Calculated properties

According to r2SCAN meta-GGA, the (101) face of SnAuCu [I4/mmm, tetragonal] (top layer Cu, then Sn and, on the other side, top layer Sn, then Au) has a mean surface energy of 0.99 J/m² and a mean tensile surface stress averaged over directions of 0.6 N/m. According to r2SCAN+rVV10, the (01-18) face of SnPbTe<sub>2</sub> [R3m, rhombohedral] (top layer Te, then Sn and, on the other side, top layer Pb, then Te) has a mean surface energy of 0.36 J/m² and a mean tensile surface stress averaged over directions of 0.2 N/m. At the r2SCAN meta-GGA level, the (210) face of PtAsP [P2<sub>1</sub>3, cubic] (top layer P, then a half-occupied layer of Pt, As, As and As and, on the other side, top layer As, then a half-occupied layer of Pt and P) shows a mean surface energy of 1.68 J/m² and a mean tensile surface stress averaged over directions of 0.9 N/m. According to r2SCAN meta-GGA, the (010) face of alpha-calcium metasilicate [C2/c, monoclinic] (top layer Ca<sub>4</sub>Si<sub>2</sub>O<sub>10</sub>, then 2 Si and, on the other side, top layer 2 O, then 2 Si, 4 O, 4 Ca, 4 O, 2 Si, 2 O and Ca<sub>4</sub>Si<sub>2</sub>O<sub>10</sub>) has a mean surface energy of 1.15 J/m², a filled surface states above valence top of 0.21 eV, an empty surface states below conduction bottom of 0.71 eV and a mean tensile surface stress averaged over directions of 0.2 N/m. According to r2SCAN meta-GGA, the (110) surface of PdP3 [Im-3] (ending in 2 P over 2 Pd and, on the other side, ending in P over 2 P) has a mean surface energy of 0.73 J/m² and a mean tensile surface stress averaged over directions of 1.0 N/m. At the r2SCAN meta-GGA level, the (0001) surface of Al5O8 [P63mc] (ending in Al over 3 O and, on the other side, ending in Al over 4 O) shows a mean surface energy of 1.45 J/m² and a mean tensile surface stress averaged over directions of -4.8 N/m. According to r2SCAN meta-GGA, the (010) face of orthorhombic osmium diboride [Pmmn, orthorhombic] (top layer B, then B and, on the other side, top layer Os, then B) has a mean surface energy of 3.55 J/m² and a mean tensile surface stress averaged over directions of 2.3 N/m. At the r2SCAN meta-GGA level, the (101) face of CdPt<sub>2</sub>Sr<sub>2</sub> [Immm, orthorhombic] (top layer Cd, then Sr and, on the other side, top layer Sr, then 2 Pt) shows a mean surface energy of 0.83 J/m² and a mean tensile surface stress averaged over directions of 1.3 N/m. According to r2SCAN meta-GGA, the (10-10) surface of PrCuCd [P-62m] (ending in half a plane of Cd over Cu and, on the other side, ending in half a plane of Cd over PrCuCd) has a mean surface energy of 1.11 J/m² and a mean tensile surface stress averaged over directions of 0.7 N/m. According to r2SCAN meta-GGA, the (10-11) face of Ni<sub>7</sub>Ca<sub>2</sub> [R-3m, rhombohedral] (top layer Ca, then Ni, Ca and Ni and, on the other side, top layer Ni, then Ca) has a mean surface energy of 1.55 J/m² and a mean tensile surface stress averaged over directions of 1.9 N/m. According to r2SCAN meta-GGA, the (0001) face of RuV<sub>3</sub>Zr<sub>2</sub> [P6<sub>3</sub>/mmc, hexagonal] (top layer Ru, then Zr and, on the other side, top layer Zr, then 3 V) has a mean surface energy of 2.74 J/m² and a mean tensile surface stress averaged over directions of 3.0 N/m. According to r2SCAN meta-GGA, the (101) face of Sn<sub>2</sub>MoNb<sub>5</sub> [P-4m2, tetragonal] (top layer 2 Sn, then 2 Nb and, on the other side, top layer NbMo, then 2 Nb) has a mean surface energy of 2.23 J/m² and a mean tensile surface stress averaged over directions of 3.0 N/m. According to r2SCAN meta-GGA, the (001) face of Ti<sub>2</sub>Bi<sub>2</sub>Sr<sub>2</sub>OF<sub>2</sub> [I4/mmm, tetragonal] (top layer a half-occupied layer of Sr, then 2 F and, on the other side, top layer a half-occupied layer of Sr, then Bi) has a mean surface energy of 0.90 J/m² and a mean tensile surface stress averaged over directions of -0.2 N/m. At the r2SCAN meta-GGA level, the (101) face of GaZn<sub>2</sub>Rh<sub>4</sub>Zr [P4/mmm, tetragonal] (top layer a half-occupied layer of Rh, then 2 Zn and, on the other side, top layer a half-occupied layer of Rh, then Rh and ZrGa) shows a mean surface energy of 2.32 J/m² and a mean tensile surface stress averaged over directions of 2.0 N/m. According to r2SCAN meta-GGA, the (0001) face of NiMoP [P-62m, hexagonal] (top layer Ni<sub>3</sub>P<sub>2</sub>, then Mo<sub>3</sub>P and, on the other side, top layer Mo<sub>3</sub>P, then Ni<sub>3</sub>P<sub>2</sub>) has a mean surface energy of 2.40 J/m² and a mean tensile surface stress averaged over directions of 2.4 N/m. According to r2SCAN meta-GGA, the (111) face of half-Heusler PdScSb (top layer Sb, then Pd and, on the other side, top layer Sc, then Pd) has a mean surface energy of 1.61 J/m² and a mean tensile surface stress averaged over directions of 0.1 N/m.